hybrid DFT (HSE06) gives NiRhTeO6 (space group P42nm) a MFP below which phonons contribute 50% of κ$_{lat}$ at room temperature (HSE06, BTE) of 94.0 nm and a 4ph share of the total scattering rate of heat-carrying phonons at room temperature (HSE06 phonon BTE) of 2.6 %.
DFT (r2SCAN) gives orthorhombic BCaIr (space group #64) an atomic volume of 18.0 A^3/atom.
DFT (r2SCAN) predicts that orthorhombic P$_{3}$Sc$_{4}$Se (space group #65) has a magnetic moment per atom of 0.00 μ_B/atom.
r²SCAN+rVV10 gives tetragonal In$_{3}$Ru (space group #136) a shear modulus of 55 GPa and a Young's modulus of 140 GPa.